DFT results

We ran DFT (r2SCAN) on yttrium iodide (YI) (No. 187) and found that its bulk modulus is 51 GPa. When copper aluminum sulfide (Cu<sub>5</sub>AlS<sub>4</sub>) (No. 82) is calculated with DFT (r2SCAN), the density is 3.91 g/cm³, the energy above competing phases is 146 meV/atom and the cohesive energy is 3.86 eV/atom. When a (001)-oriented surface of copper silicide (Cu<sub>5</sub>Si) (No. 12) is calculated with the study of adsorption in HSE06+D4 (starting from r2SCAN's structures), the adsorption energy of H by HSE06+D4 is -0.06 eV, the adsorption energy of CO by HSE06+D4 is -0.52 eV and the adsorption energy of H less that of CO by HSE06+D4 is 0.45 eV. We ran PBE0 on CaLuHfO<sub>3</sub>N (No. 62) and found that its calculated least direct gap is 4.75 eV, its calculated band gap with spin-orbit coupling is 4.75 eV, its density is 8.30 g/cm³ and its energy above competing phases is 76 meV/atom. When magnesium vanadium oxide (MgVO<sub>2</sub>) (No. 166) is calculated with HSEsol, the formation energy is -2.70 eV/atom. When ZrPd<sub>16</sub>Au<sub>8</sub>Zn<sub>11</sub>Al<sub>12</sub> (No. 164) is calculated with DFT (r2SCAN), the density is 10.27 g/cm³, the energy above competing phases is 52 meV/atom, the cohesive energy is 3.90 eV/atom and the states at Fermi level is 0.31 per eV per atom. When substitutional O on the N site (ON) in zinc indium tin nitride (Zn<sub>2</sub>In<sub>3</sub>Sn<sub>2</sub>N<sub>7</sub>) (No. 143) is calculated with derived from HSE06, and from a hydrogen-like model (on r2SCAN+rVV10's band mass), and from the study of a defect (r2SCAN+rVV10, against HSE06's band edges), the formation energy of the ionised donor at the conduction-band bottom is -1.50 eV. We ran DFT (r2SCAN) on zirconium niobium silicide (ZrNbSi) (No. 139) and found that its shear modulus is 65 GPa.